- BeZnSe2, (010) film, about 8 Å thick ({110} on the underlying cubic axes), with Te for the outermost Se: PBEsol ionization energy 4.63 eV
- LaCu2GeSi in I4mm, Sb(Si) center, site fraction 1/5: HSE06 density of states within about 0.4 eV of the Fermi level 0.194 states/eV per atom
- CsSnFBr2 in P21/m: PBEsol elastic Debye temperature 138.5 K
- In4Se3S in P-3m1, neutral Se vacancy (site 2 of 3), 48-atom cell: N12 computed widest gap near the Fermi level 0.594 eV, computed gap between filled and empty levels 0.594 eV
- AuCuIn4 in P4/mmm: PBEsol volume 21.9 Å³/atom
- Ca2PtP(010) surface in Amm2, 8.6-Å-thick slab: HISS work function 2.92 eV
- HfMoN2 in Pnma: HSE06 density of states within about 0.4 eV of the Fermi level 0.189 states/eV per atom
- NiB2VO6 in R-3, Cr substituting for Ni, 1 in 4: HSE06 (remark: not the ground state) net spin moment of the cell 14 μB, largest spin moment on one atom 2.644 μB
- YPtPdIn in P63mc, Ti(Y) center, site fraction 1/8: HSE06 density of states within about 0.4 eV of the Fermi level 0.483 states/eV per atom
- Ti2RhNiSb2 in R3m, Ga(Sb) center (next to 3 Ni, 1 Rh and 6 Ti), site fraction 1/8: HISS density of states within about 0.4 eV of the Fermi level 0.322 states/eV per atom
- Ti4Cu5Ag in Cmmm: r²SCAN formation energy -0.03 eV/atom
- Ta3Sn in Pm-3n, Cu(Ta) center, site fraction 1/24: HSE06 density of states within about 0.4 eV of the Fermi level 0.624 states/eV per atom
- CdSnO2(110) surface in P21/m, 8.3-Å-thick slab: HSE12 electron affinity 3.06 eV
- Co2AgAl(11-20) surface in P-6m2, 4.0-Å-thick slab: HSE06 (remark: doubtful: it includes the strain energy of another functional's geometry) surface energy 1.33 J/m2
- Ba2BiNbO6 in C2/m: r²SCAN (remark: doubtful) hole mass (harmonic mean over directions) 0.390 m_e
- TiCo3 in P63/mmc, (0001) surface, 10.3 Å film: PET-OMat-S (machine-learned potential) surface energy 2.19 J/m2